{"compound": "H-terminated Si(110) (one H per surface Si) after addition of 0.8 HCl per nm²", "system": "recoil ejection of H from the surface, topmost H, bonded to 1 surface Si atom, initial velocity along the outward normal, 1.25 nm² supercell, T = 0 K", "method": "DFT (r2SCAN)", "length of its H-Si bond to the surface (before the kick) [Å]": 1.49, "Bader charge of the kicked H (before the kick) [e]": -0.61}